Formula; Symmetry; System; Functional; Remark; Result
clean TiN (100) facet; -; "reaction SiMe3(NHSiMe3) → C6H18NSi2* + H* (by C-H scission, with the H going to the surface's N; SiMe3(NHSiMe3) = hexamethyldisilazane), cell footprint 1.16 nm²"; r²SCAN+rVV10; -; "Bader partial charge on the reacting Ti atom in the transition-state structure 1.87 e; Bader partial charge on the reacting N atom in the transition-state structure -1.74 e; Bader partial charge on the reacting C atom in the transition-state structure -1.19 e; Bader partial charge on the reacting H atom in the transition-state structure 0.35 e"
wurtzite Ga0.75Sc0.25N alloyed with Al at 50% of the cation sites; -; stress-free, Al24Sc12Ga12N48 SQS supercell, one configuration; HSE06; not checked against measurements; electromechanical coupling coefficient k_t² 12.5 %
aqueous conversion of [Cu(C3H6NO2)(H2O)] (T-shaped, singlet, ligand bound by 1 amine N and 1 carboxyl O) to [Cu(C3H6NO2)(H2O)2] (T-shaped, singlet, ligand bound by 1 amine N); -; "balanced by liquid water; ligand, in any protonation state: β-alaninate"; r²SCAN-D4/SMD//B3LYP-D4 with no outer waters; not checked against measurements; ΔG⦵ at 25 °C 10.1 kJ/mol
the gas-phase dissociative ionization e⁻ + CFI2 → CFI⁺ + I + 2 e⁻; -; -; B2GP-PLYP-D3(BJ)//ωB97X-D3(BJ); not checked against measurements; thermochemical onset at 0 K 10.70 eV
wurtzite AlN with Mg on 25% of the cation sites and Hf on 25% of the cation sites; -; stress-free, one quasi-random Al24Mg12Hf12N48 cell, lowest unconstrained path found for polarization reversal in 48 formula units; HSE06 on r²SCAN+rVV10 geometries; -; calculated band gap (at the transition state) 2.33 eV
the aqueous cleavage of the Si-C bond of Si(NH2)3-CH2SiH3 (a cluster model of SiCN) by HF; -; 3 further explicit waters, etchant at 1 mol/L, associative path; PBE0-D3(BJ)/SMD//B3LYP-D4; this method missed its lab check; "G(reactant complex) − G(separated reactants) at 25 °C -10.7 kJ/mol; first transition-state free energy referenced to the reactants at infinite separation (silicon–fluorine bond formation, 25 °C) 12.0 kJ/mol; relative Gibbs energy of intermediate 1 (adduct, 25 °C, separated reactants = 0) -43.1 kJ/mol; G(TS2) − G(separated reactants) for the Si–O bond-forming and H-transfer step at 25 °C 39.4 kJ/mol; free energy of intermediate 2 (an adduct) with respect to the isolated reactants at 25 °C -36.8 kJ/mol; Gibbs energy of the third transition state relative to the separated reactants (Si-C breaks and H transfer, 25 °C) 72.0 kJ/mol"
C; Fd-3m; -; HSE06; -; "carbon–carbon separation for each of the 4 closest carbon neighbours 1.53 Å; C–C bond-stretching force constant (4 nearest C neighbours) 15.6 eV/Å²"
gas-phase electron-impact dissociative ionization RuOBr3 + e⁻ → O⁺ + RuBr3 + 2e⁻; -; -; ωB97M-V//ωB97X-D3(BJ); not checked against measurements; thermochemical onset at 0 K 17.77 eV
gas-phase ion-pair formation e⁻ + Rh(MeCp)(C2H4)2 → Rh(MeCp)(C2H4)⁻ + C2H4⁺ + e⁻; -; -; B2GP-PLYP-D3(BJ)//ωB97X-D3(BJ); not checked against measurements; thermochemical onset at 0 K 11.27 eV
bare Ru(0001); -; "surface Ru atom (bonded to 9 Ru, and to O of the adsorbate; level with the adsorbate-free surface's top heavy atom; one of 2 alike) beside intact adsorbed hexafluoroacetylacetone (enol), coverage 0.99 per nm²"; r²SCAN on r²SCAN+rVV10 geometries; -; "Bader charge on Ru in the ground state 0.12 e; Bader charge on Ru in the core-hole state, including the charge of the hole -0.16 e; peak-to-peak variation of the initial-state ruthenium 3d5/2 shift among like atoms 0.15 eV"
clean C54-TiSi2(001) slab; -; "surface Si atom (bonded to 2 Si and 4 Ti, and to C of the adsorbate; level with the adsorbate-free surface's top heavy atom) beside intact adsorbed HCOOH, θ = 0.64 nm⁻²"; PBEsol ΔSCF on r²SCAN+rVV10 geometries; "its lab check passed, but had no case like this; the thin slab distorts; the surface is metastable, as it has a lower form"; "Si 2p3/2 XPS peak position on a Fermi-referenced binding-energy scale calibrated with one measured line 99.45 eV; Si 2p3/2 core-level shift with respect to the substrate line 0.29 eV"
a C dangling bond (backed by three Si) near the interface of SiO2 on 4H-SiC(1-100); -; 0.4 Å into the 4H-SiC from interface 1; HSE06; "one site in one model; one charge is only metastable; this method failed its lab check"; "thermodynamic transition level ε(+1/0) relative to the 4H-SiC valence band maximum -0.35 eV; depth of the +1/0 charge transition level below the conduction band edge of 4H-SiC 3.49 eV; +1/0 trap level above the valence band edge of amorphous SiO2 1.80 eV; conduction band minimum of amorphous SiO2 minus the (+1/0) charge transition level 5.67 eV"
the reaction NHN* → NH* + N* on W(110); -; -; RPBE//rev-vdW-DF2; -; barrier height from the adsorbed reactant to the transition state 0.18 eV
V_O near the a-HfO2/a-In2O3 interface; -; 0.6 Å deep in a-In2O3, measured from interface 1; HSE06; "one site in one model; a metastable level; the glass itself may hold the carrier; this method missed its lab check"; +1/0 trap level above the valence band edge of amorphous In2O3 1.89 eV
C1 Nb1; #225; Cu diffusion via vacancies, on the C sublattice, in a pair with one C vacancy; optB86b-vdW on r²SCAN geometries; the same calculation in r2SCAN missed its lab check; activation energy for diffusion with a frozen-in vacancy concentration 2.74 eV
amorphous indium-gallium oxide (1:2 In:Ga); -; In atom (bonded to 5 O at 2.05 to 2.28 Å), undefected host, quenched structure no. 1; HSE06 on r²SCAN geometries; "such values missed their lab check, which had only other elements; a learned potential made the glass"; nuclear quadrupole interaction constant C_Q(¹¹⁵In) -221 MHz